Simulation summary

Crystal & Symmetry & System & Method & ΔE$_f$ [eV] \\
\hline
tetragonal Ba$_3$Sc$_2$Cr$_2$As$_2$O$_5$ & No. 139 & neutral vacancy on the As sublattice (V$_{\mathrm{As}}$), arsenic chemical potential at its upper limit & r²SCAN & 2.97 \\